Simulation summary

KMoAl2F6 (Fm-3m, #225), in the unit cell of KMoTl2F6
functional: LDA
largest single-site spin moment (m_max): 2.362 μB

Sn4Se5S3 (Cm, #8), (010)-plane biaxial strain: +2%
functional: LDA
calculated E_gap: 0.17 eV

In4P2NSb (R3m, #160), (0001)-plane biaxial strain: -0.5%
functional: r2SCAN
out-of-plane strain normal to (0001): 0.315 %

HfOTe (P-6m2, #187), in the unit cell of PtOTe
functional: LAK
calculated E_gap: 0.00 eV

LiGaF4 (R-3m)
functional: SevenNet-0 (machine-learned potential)
ΔH_f: -2.54 eV/atom

NiPtAg6Cu8 (Pm, #6), ε_biax = +2.4% in the (010) plane, all other strains zero
functional: EAM (force field)
strain energy: 12.53 meV atom⁻¹
direction-averaged in-plane stress σ_ip (positive for tension): 5.595 GPa

IrCuAl3 (P3m1, #156)
functional: LDA (VWN)
electronic DOS in a window of about ±0.2 eV centered on the Fermi energy: 0.203 states/eV per atom

YPbPSe (P4/mmm, #123)
functional: PBE
volume: 26.1 Å3/atom

Cs2AuO4 (I4/mmm, #139)
functional: PBEsol
volume: 18.0 Å3/atom

Y2OTe2 (P-6m2, #187), uniaxial strain ε = -2% along [0001]
functional: PBE
calculated minimum direct band gap: 1.198 eV

SrCaRu2O6 (I-42m, #121), (001)-plane biaxial strain: +1%
functional: PBE
out-of-plane strain normal to (001): -0.723 %

CsTaS3 (P63mc)
functional: PBEsol
volume: 27.0 Å3/atom

simple cubic Sn
functional: WC
elastic stiffness constant C44: 3.13 GPa

Ba2LaCu3O7 (Pmmm), +2% biaxial strain in the (001) plane
functional: LDA+U
electronic DOS in a window of about ±0.4 eV centered on the Fermi energy: 0.432 states/eV per atom

Mo4Nb2N3 (C2/m, #12)
functional: SCAN
remark: doubtful: it includes the strain energy of another functional's geometry
ΔH_f: -0.57 eV/atom

In3GaO6 (R3), +2.25% shear strain between [0001] and [11-20]
functional: PBE+D3(BJ)
strain energy: 1.168 meV atom⁻¹
shear stress: 1.346 GPa